Calculated properties

compound; space group; case; functional; remark; surface energy [J/m²]
Ti4Co4Ge7; I4/mmm; (110) surface, no spin; r²SCAN; -; 1.71
BaGa₂O₄ (barium gallate); P2₁; (010) surface plane; r²SCAN; -; 1.15
Ni₂CuB; C2/m; (201̄) surface plane, no spin; RPBE; -; 1.59
kesterite copper magnesium tin selenide; -; (123) surface plane; r²SCAN; may be polar; 0.49
TlCu₂Te₃; Cc; (021) surface plane; r²SCAN+rVV10; -; 0.51
Zn₂Sn₂As₃P; C2; (201̄) surface plane; r²SCAN+rVV10; may be polar; 0.99
HfZn; Pm3̄m; (310) surface plane; r²SCAN; -; 2.16
Co₂FePb; Fm3̄m; (111) surface plane; r²SCAN; -; 0.71